First-principles data

PBEsol+DMFT gives lithium manganese carbide (LiMn$_3$C) (No. 221) a largest lasting moment of a d shell in the paramagnet of 2.132 μB and a largest instantaneous moment of a d shell of 2.756 μB.
TASK predicts that Bi2Te3O10 (C2/c) has a theoretical band gap of 3.68 eV.
r²SCAN+rVV10 predicts that zinc cobalt sulfide (ZnCoS$_2$) (No. 115) has a bulk modulus of 32 GPa.
hybrid DFT (HSE06) predicts that InAl7As8 (Pmm2) has a theoretical smallest direct gap of 2.000 eV and a hole mass (harmonic mean over directions) of 0.277 m_e.
DFT (r2SCAN) gives Ta3NbRu4 (I4/mmm) a density of states within about 0.2 eV of the Fermi level of 0.767 states/eV per atom.
PET-OMat-S (machine-learned potential) gives the Pt-Cu-Ga compound Pt$_3$Cu$_3$Ga$_2$ (No. 47) (remark: without LO-TO splitting) a highest zone-center phonon of 205 cm-1.
DFT (r2SCAN) gives In$_4$GeO$_3$ (No. 139) a formation energy of -0.73 eV/atom.
hybrid DFT (HSE06) gives Cd2TeSO8 (P-4m2) (on the lattice of Mg2TeSO8) an electron effective mass of 0.57 m_e.
HSE06+D3 predicts that C$_2$H$_8$IN (No. 12) has a theoretical smallest direct gap of 5.628 eV and a hole mass (harmonic mean over directions) of 1.699 m_e.
N12 gives Cu4Cd2Ge2SeSTe6 (Cm) a volume of 26.3 Å³/atom.
HSE06+D3 predicts that C$_4$H$_{16}$Cl$_6$N$_2$Pt (No. 71) (2 GPa) has a theoretical band gap of 3.56 eV.
PBEsol+DMFT predicts that the Rh-In compound RhIn$_2$ (No. 69) has a theoretical band gap of 0.00 eV.
hybrid DFT (HSE06) predicts that the W-Pt-Ni compound WPtNi$_6$ (No. 123) has a formation energy of 0.07 eV/atom.
DFT (r2SCAN) predicts that MgPbMo2O8 (I-4) has a hole mass (harmonic mean over directions) of 1.809 m_e.
MACE-MPA-0 (machine-learned potential) gives titanium molybdenum tantalum oxide (TiMoTaO$_6$) (No. 163) a volume of 11.8 Å³/atom.
DSH predicts that Al$_2$TeS$_4$ (No. 12) has a theoretical smallest direct gap of 3.111 eV.
PBEsol+D3(BJ) gives a sheet of BiSbSeTe2 (remark: doubtful) an electron affinity of 4.59 eV.
DFT (r2SCAN) predicts that AgInSn (R3m) has a volume of 23.5 Å³/atom.
PBEsol+DMFT gives the V-Cu-Cd compound VCuCd$_2$ (No. 123) (using the VCuGa$_2$ cell parameters) a largest lasting moment of a d shell in the paramagnet of 2.467 μB and a largest instantaneous moment of a d shell of 3.027 μB.
hybrid DFT (HSE06) predicts that cadmium mercury zinc selenide (CdHgZnSe$_3$) (No. 156) (using the CdHgZnS$_3$ cell parameters) has a theoretical smallest direct gap of 1.000 eV.
PET-OMat-S (machine-learned potential) predicts that the Nb-Co compound Nb$_4$Co$_3$ (No. 191) has an elastic constant C44 of 58.51 GPa, a Poisson's ratio (Hill average) of 0.300, a longitudinal speed of sound in a polycrystal of 5.862 km/s, a transverse speed of sound in a polycrystal of 3.132 km/s and an elastic Debye temperature of 424.5 K.
r²SCAN+D4 predicts that mercury chloride (HgCl$_2$) (No. 225) (remark: doubtful: it includes the strain energy of another functional's geometry) has a formation energy of -0.56 eV/atom. In the lab, HgCl2 (HgCl2 type, Pnma) shows a formation enthalpy of -55 kcal/mol, or -0.795 eV/atom (298 K).
N12 gives ordered Ga$_{0.4}$Al$_{0.6}$P (No. 8) (uniaxially strained by +0.75% along [100]) a theoretical band gap of 1.81 eV.
SevenNet-l3i5+D3(BJ) (machine-learned potential) predicts that ordered CBr$_{0.5}$I$_{0.5}$ (No. 15) has a volume of 25.0 Å³/atom.
DFT (LDA) gives the Hf-Pd-Pb compound HfPdPb (No. 216) a volume of 20.9 Å³/atom.
DFT (r2SCAN) gives Ca2ScAgS4 (P2/m) (+2.4% uniaxial strain along [100]) a volume of 21.3 Å³/atom.
DFT (LDA) predicts that VMo2Si3C6 (P3m1) (remark: doubtful: the average over energy may be far from the value at the Fermi level itself, and can even change the other way) has a density of states within about 0.4 eV of the Fermi level of 0.457 states/eV per atom.
DFT (r2SCAN) gives scandium manganese gallium carbide (Sc$_2$Mn$_2$Ga$_2$C) (No. 12) a volume of 14.4 Å³/atom.
DFT (r2SCAN) predicts that calcium vanadium iridium germanide (CaVIrGe$_2$) (No. 119) (remark: doubtful) has a formation energy of -0.59 eV/atom.
PET-MAD-S 1.6 (machine-learned potential) gives γ-ZrH (under biaxial strain of +1.6% in the (001) plane) a lowest optical phonon at the zone centre (negative if imaginary) of 143.8 cm⁻¹.
DFT-PBEsol gives barium palladium oxide (BaPd$_2$O$_4$) (No. 11) a volume of 14.1 Å³/atom.
DFT (r2SCAN) gives ordered Sn$_{0.5}$Ge$_{0.5}$Se (No. 166) a volume of 24.6 Å³/atom.